Calculated properties

crystal  system  theory  result
gaseous NbCl4F, the monomer of Nb4Cl16F4  from the crystal with space group P-1, 1 formula unit per primitive cell  rev-vdW-DF2  dipole moment 0.32 D; lowest harmonic wavenumber 63 cm-1
isolated neutral I–Tl atom pair  lowest state found, a positive value means Tl is the positive end of the dipole  scalar-relativistic r2SCAN  dipole moment (0.9 Å apart) -0.04 D; dipole moment (1 Å apart) -1.56 D; dipole moment (1.1 Å apart) -2.26 D; dipole moment (1.2 Å apart) -2.45 D; dipole moment (1.3 Å apart) -2.41 D; dipole moment (1.4 Å apart) -2.31 D